Computed values

crystal & symmetry & case & functional & remark & result \\
\hline
C$_4$H$_{11}$NO$_2$Se & Pmn2$_1$, No. 31 & - & rVV10 & - & direction-averaged hole mass m$_h$ (harmonic mean) 1.351 m0; Voigt–Reuss–Hill shear modulus 8.39 GPa; Young's modulus (Voigt–Reuss–Hill average) 20.98 GPa; Voigt-Reuss-Hill Poisson ratio ν$_{VRH}$ 0.251 \\
AlBiO$_3$ & C2/m, No. 12 & - & r²SCAN & doubtful: two programs disagree under PBEsol & direction-averaged hole mass m$_h$ (harmonic mean) 1.772 m0 \\
CuPN$_2$ & I$\bar{4}$2d, No. 122 & +1.6% biaxial strain in the (100) plane, other dimensions held & TASK & doubtful & direction-averaged hole mass m$_h$ (harmonic mean) 2.489 m0 \\
CTe2 & P42/mnm & - & optB88-vdW & - & direction-averaged hole mass m$_h$ (harmonic mean) 0.511 m0 \\
Ga5Al3Te3Se5 & P3m1 & at 2 GPa & r²SCAN+D3(BJ) & doubtful: two programs disagree under rev-vdW-DF2 & direction-averaged hole mass m$_h$ (harmonic mean) 0.307 m0 \\
beta-plumbous oxide & - & -1.6% uniaxial strain along [001] & r²SCAN+D3(BJ) & doubtful & direction-averaged hole mass m$_h$ (harmonic mean) 2.398 m0 \\
ordered Cd$_{0.8}$Zn$_{0.2}$S & I$\bar{4}$m2, No. 119 & - & r²SCAN & - & direction-averaged hole mass m$_h$ (harmonic mean) 0.371 m0; optical transition energy (median) 6.290 eV \\
Br$_3$F & Cmc2$_1$, No. 36 & - & v2-sregTM & - & direction-averaged hole mass m$_h$ (harmonic mean) 3.489 m0 \\